Q: What does r²SCAN+rVV10 give for CrOCl (Pmmn) (remark: the magnetic order is undecided)?
A: The net moment is 1.00 μB/atom.

Q: What does r²SCAN give for Rb2AgF6 (I4/mmm, #139)?
A: The net moment is 0.00 μB/atom.

Task: estimate the r²SCAN+rVV10 result for KNaAs2Te2O12 (P312, #149).
Answer: net moment 0.00 μB/atom

Q: What does r²SCAN give for Ba3Fe3O7 (C2/c)?
A: The net moment is 0.00 μB/atom.

Task: estimate the r²SCAN+rVV10 result for K2Mn2OSe2 (I4/mmm, #139).
Answer: net moment 0.00 μB/atom

Q: What does r²SCAN give for CuTiS2 (P3m1, #156)?
A: The net moment is 0.25 μB/atom.

Q: What does PBE give for Hg2SnF6 (C2/m, #12)?
A: The net moment is 0.00 μB/atom.

Q: What does r²SCAN give for CoAsTe (P212121)?
A: The net moment is 0.00 μB/atom.

Q: What does r²SCAN give for TiMnFeSi (F-43m, #216)?
A: The net moment is 0.25 μB/atom.

Q: What does PBE give for V3MoN4 (P63/mmc, #194)?
A: The net moment is 0.00 μB/atom.

Q: What does r²SCAN+rVV10 give for Pd2S3Cl (C2/m)?
A: The net moment is 0.00 μB/atom.

Task: estimate the r²SCAN result for Y2NiAu (Fm-3m).
Answer: net moment 0.00 μB/atom

Task: estimate the r²SCAN+U result for TlBa2NiO5 (Imma, #74).
Answer: net moment 0.00 μB/atom

Q: What does r²SCAN give for KLaHg2O4 (C2/m, #12)?
A: The net moment is 0.00 μB/atom.

Task: estimate the PBE result for CuV2O4 (Fd-3m, #227).
Answer: net moment 0.00 μB/atom

Q: What does r²SCAN give for ThIrPtB (P3212)?
A: The net moment is 0.00 μB/atom.

Q: What does r²SCAN+U give for MnFeO2 (Pmc21, #26)?
A: The net moment is 0.25 μB/atom.

Q: What does optB86b-vdW give for BaPbSb2 (P4/mmm, #123)?
A: The net moment is 0.00 μB/atom.

Q: What does PBE give for ScNiB2 (Pnma, #62)?
A: The net moment is 0.00 μB/atom.

Q: What does PBE give for TiTa2Ir5 (P4/mmm, #123)?
A: The net moment is 0.00 μB/atom.

Task: estimate the r²SCAN+rVV10 result for uranic oxide (UO3) (P-1, #2).
Answer: net moment 0.00 μB/atom

Task: estimate the r²SCAN+U result for V5O6 (C2/m, #12).
Answer: net moment 0.00 μB/atom

Task: estimate the r²SCAN result for Mg2NbNi3Sb3 (Imm2).
Answer: net moment 0.00 μB/atom

Q: What does r²SCAN give for YbZrOs4 (P-3m1, #164)?
A: The net moment is 0.00 μB/atom.